Computed values

Calculations on RuO4 adsorbed on a full inhibitor layer of 1,2,4-triazole (bound by triazole → C2H2N3* + ½ H2; 5.4 per nm²) on clean (111) facet of Cu (surface cell area 1.48 nm²) with r²SCAN+rVV10 (remark: it binds more strongly between the inhibitors) yield a shortest distance from the molecule's Ru to an inhibitor's N of 2.89 Å, a height of the precursor's Ru relative to the undisturbed layer's topmost non-H atom of 2.5 Å and a net Bader charge on the adsorbed molecule of -0.07 e.